| Crystal | Symmetry | Functional | Total magnetic moment per atom [μB/atom] |
|---|---|---|---|
| MnSO₃ | R3̄, No. 148 | r²SCAN+U | 0.00 |